Calculations on a Zn atom (bonded to 4 O at 1.91 to 2.06 Å) in amorphous InGaZnO_x (In/Ga/Zn molar ratio 5/1/6) (defect-free quenched configuration #3) with HSE06 on r²SCAN geometries (remark: such values missed their lab check; a learned potential made the glass) yield a quadrupole coupling C_Q of ⁶⁷Zn of 33.3 MHz.

Calculations on the gas-phase dissociation CuMe2⁺ (rearranged) → CuMe⁺ + CH3 with ωB97M-V//ωB97X-D3(BJ) (remark: not checked against measurements; the double hybrid and the other functionals disagree) yield a dissociation energy at 0 K of 3.46 eV.

Calculations on interstitial Fe in β-Si3N4 (space group P63/m) (net spin 3 μB at charge -1 and 2 μB at charge -2, in a metastable form at charge -1) with DD-r²SCAN (remark: a lower electronic state was found; such values missed their lab check) yield a vertical emission energy if radiative (electron capture at charge -1) of 0.64 eV, a vertical photoionization energy (electron release from charge -2) of 3.16 eV, a vertical emission energy if radiative (hole capture at charge -2) of 3.79 eV and a vertical photoionization energy (hole release from charge -1) of 6.31 eV.

With r²SCAN+rVV10//rev-vdW-DF2, we obtain for the reaction W(OH)Cl4* → WOCl4* + H* on W(110) (remark: this method puts whole depositions too far uphill) a reaction energy (each species adsorbed separately) of -0.88 eV.

With r²SCAN+rVV10, we obtain for the band of the O-H stretch of OH bonded to two Zn (the higher in wavenumber of 2 such; one mode per cell) on amorphous InGaZnO4 surface carrying 6.9 × 10¹⁴ OH/cm² (cell area 1.2 nm²) (remark: not checked against measurements; one small patch, and a learned potential made the glass) an infrared intensity (per cell, field normal to the surface) of 15 km/mol.

With optB86b-vdW on r²SCAN geometries, we obtain for Ag diffusion via vacancies in hexagonal WC (space group No. 187) (at a C lattice site with a paired C vacancy, rich limits bounded by the pure elements or by spontaneously forming vacancies, no competing compounds included) (remark: the same calculation in r2SCAN missed its lab check; an upper bound; diffusion in real samples may be far faster) an activation energy of diffusion with equilibrium vacancies (W-rich) of 4.90 eV and an activation energy of diffusion with equilibrium vacancies (C-rich) of 5.39 eV.

Calculations on C on N's site in wurtzite AlN (space group P63mc) (net spin 1 μB at charge +4 and 0 μB at charge +3) with DD-r²SCAN (remark: it has rearranged away from the named sites; one charge is never the lowest (negative U); a lower electronic state was found; an unsure charge correction; such barriers missed their lab check, and real ones can be far lower) yield a classical capture barrier from the configuration-coordinate curves (hole capture at charge +3) of 0.03 eV and a Marcus capture barrier (hole capture at charge +3) of 0.02 eV.

Calculations on the initial uptake of bis(2,4-dimethylpentadienyl)ruthenium with no inhibitor on Mo native oxide (a-MoO3 model, OH density 4.1 nm⁻²) versus a-SiO2 (OH density 4.1 nm⁻²) (precursor supplied at 10 Pa) with transition-state theory on r²SCAN+rVV10 (no better than guessing on published processes) (remark: this method missed its lab check on sticking probabilities; first steps on ideal surfaces, not a film's selectivity; one patch of a glass that a learned potential made; the slab has a lower form; this approach missed its lab check on selectivity; uptake on SiO2 is rough; uptake on oxidised Mo is rough) yield a log10 of the uptake rate on oxidised Mo over that on SiO2 (250 °C) of -1.8 and a log10 of the uptake rate on oxidised Mo over that on SiO2 (350 °C) of -2.2.